{"formula": "surface reaction CH₃NC(CH₃)O_ads → CH₃C(O)NCH₂_ads + H_ads on single-crystal Co(0001)", "xc": "r²SCAN+rVV10//rev-vdW-DF2", "remark": "not checked against measurements", "reaction energy relative to isolated adsorbed species, without coadsorbate interactions [eV]": 0.21}
{"formula": "cyclo[CH(CH₃)CH₂CH₂CH₂CH₂]* → cyclo[C(CH₃)CH₂CH₂CH₂CH₂]* + H* on the Si-terminated ZrSi₂(021) surface (axes c < a < b)", "xc": "r²SCAN+rVV10//rev-vdW-DF2", "remark": "not checked against measurements", "reaction energy relative to isolated adsorbed species, without coadsorbate interactions [eV]": -0.64}
{"formula": "elementary step SiH₃Cl* → SiH₂Cl* + H* on the Si termination of Mo₃Si(110) at 7.4 nm⁻² Br precoverage", "case": "A = 1.35 nm²", "xc": "optB88-vdW//rev-vdW-DF2", "remark": "not checked against measurements", "reaction energy relative to isolated adsorbed species, without coadsorbate interactions [eV]": 0.67}
{"formula": "SiH₃CH₃(ads) → SiH₂CH₃(ads) + H(ads) on Si-terminated CoSi₂(111), CH₂CHCH₂-precovered at 6.3 nm⁻²", "case": "A = 1.12 nm²", "xc": "rev-vdW-DF2", "remark": "not checked against measurements; the surface itself rearranges; the layer rearranges into a higher form than its reference, and a lower one may exist; the search may have missed a lower arrangement of the layer", "reaction energy relative to isolated adsorbed species, without coadsorbate interactions [eV]": 0.63}
{"formula": "reaction Ni(CH3CH(CH2)CH3)Cl* + H* → NiCl* + CH3CH(CH3)CH3* on Al-terminated NiAl(100)", "xc": "rev-vdW-DF2", "remark": "this method puts whole depositions too far uphill", "reaction energy relative to isolated adsorbed species, without coadsorbate interactions [eV]": 0.34}
{"formula": "surface reaction SiH₂I₂* → SiHI₂* + H* over CoSi(100) (Co/Si termination) at an iPr-amd coverage of 1.3 per nm²", "case": "1.56 nm² cell, iPr-amd: N,N'-diisopropylacetamidinate", "xc": "optB88-vdW//rev-vdW-DF2", "remark": "not checked against measurements; a bond is so stretched that an adsorbate may be little more than its pieces", "reaction energy relative to isolated adsorbed species, without coadsorbate interactions [eV]": -0.48}
{"formula": "the reaction RhCp(CO)2* + O* → Rh(CO)2* + cyclo[CH(O)CHCHCHCH]* on Rh(100)", "xc": "r²SCAN+rVV10//rev-vdW-DF2", "remark": "this method puts whole depositions too far uphill; an adsorbate's ring lies on the surface, and has nearly left its metal", "reaction energy relative to isolated adsorbed species, without coadsorbate interactions [eV]": 0.02}
{"formula": "reaction Ta(N(CH3)2)5* + H* → Ta(N(CH3)2)4* + HN(CH3)2* on N-terminated ε-TaN(10-11)", "xc": "RPBE//rev-vdW-DF2", "remark": "this method puts whole depositions too far uphill", "reaction energy relative to isolated adsorbed species, without coadsorbate interactions [eV]": -2.10}